{"compound": "La3CuTiS7", "space_group": "P63", "method": "HSE", "mass density [g/cc]": 4.543, "mean nearest-neighbor separation [angstrom]": 2.410, "unit-cell edge length a [angstrom]": 10.36, "lattice parameter c [angstrom]": 5.924, "⟨dNN⟩ (Ti site, 4-fold coordination) [angstrom]": 2.245}
{"compound": "Ti6NiAs2", "space_group": "P-62m", "method": "SevenNet-l3i5 (machine-learned potential)", "cell volume per atom [Å3/atom]": 15.9}
{"compound": "HfCoGe", "space_group": "Pnma", "system": "+1% uniaxial strain along [010]", "method": "BEEF-vdW", "density of states within about 0.4 eV of the Fermi energy [states/eV per atom]": 0.743, "E(ε) − E(0) [meV atom⁻¹]": 0.803, "stress along the uniaxial loading direction (positive for tension) [GPa]": 1.594}
{"compound": "AgNi2VS4", "space_group": "P-42m", "system": "-1% biaxial strain in the (001) plane", "method": "r²SCAN", "density of states within about 0.2 eV of the Fermi energy [states/eV per atom]": 0.559, "degree of spin polarisation around EF [%]": -94.25, "max. atomic spin moment ms [μ_B]": 0.701}
{"compound": "RuSbP", "space_group": "Pmn21", "method": "r²SCAN", "remark": "doubtful: the gap is so narrow that the bands may be inverted", "hole effective mass mh* harmonically averaged over directions [mₑ]": 0.795}
{"compound": "Hg2CdSn2S5", "space_group": "R3m", "method": "r²SCAN", "mass density [g/cc]": 6.812, "mean nearest-neighbor separation [angstrom]": 2.779, "unit-cell edge length a [angstrom]": 3.983, "lattice parameter c [angstrom]": 48.51, "⟨dNN⟩ (Hg site, 6-fold coordination) [angstrom]": 2.804}
{"compound": "Sc3Y2Ga2N7", "space_group": "R3m", "system": "+1.2% biaxial strain in the (0001) plane", "method": "SevenNet-l3i5 (machine-learned potential)", "cell volume per atom [Å3/atom]": 12.2}
{"compound": "Hf2ZrGeO8", "space_group": "Pm", "method": "GGA-PBEsol", "⟨dNN⟩ (Ge site, 5-fold coordination) [angstrom]": 1.868}
{"compound": "Cd2SnSe3S", "space_group": "Cc", "method": "r²SCAN", "formation energy per atom [eV atom⁻¹]": -0.54}
{"compound": "Ga3AlBAs5", "space_group": "R3m", "method": "N12", "formation energy per atom [eV atom⁻¹]": -0.16}
{"compound": "TaNbSe", "space_group": "I4mm", "method": "r2SCAN+D3(BJ)", "cell volume per atom [Å3/atom]": 18.6}
{"compound": "Ru3Ni3Ge2Si2", "space_group": "Cm", "system": "+1% biaxial strain in the (010) plane", "method": "r²SCAN", "unit-cell edge length a [angstrom]": 12.52, "b-axis lattice constant [angstrom]": 3.800, "lattice parameter c [angstrom]": 6.991, "mass density [g/cc]": 8.155, "mean nearest-neighbor separation [angstrom]": 2.359, "minimum first-shell distance around Ru [angstrom]": 2.392}